At the DFT-r2SCAN level, YPt2B(11-20) surface (P6_222) shows a work function of 3.97 eV.

At the r2SCAN+U level, Fe7Si4O16 (P2_1/c) shows a shear modulus of 61 GPa and a Young's modulus of 160 GPa.

According to DFT-HSE06, CaGa2SnN4 (I-42m) has a computed band gap of 2.23 eV.

At the DFT-r2SCAN level, Heusler Ni2FeSi shows a density of 7.58 g/cm³, an energy above competing phases of 91 meV/atom, a cohesive energy of 4.97 eV/atom and a states at Fermi level of 0.42 per eV per atom.

At the DFT-r2SCAN level, Th2Cu2Pb (Cmmm) shows a formation energy of -0.31 eV/atom.

According to DFT-r2SCAN, TiV5(2 0 1) surface (C2/m) has a work function of 3.71 eV.

At the the RPA on formation and cohesion (on r2SCAN's orbitals) level, Al2GeSe (I-42d) shows a formation energy by the RPA of -0.52 eV per atom and a cohesive energy by the RPA of 3.69 eV per atom.

At the r2SCAN+rVV10 level, Y4BiTe3 (I4/mmm) shows a formation energy of -1.46 eV/atom.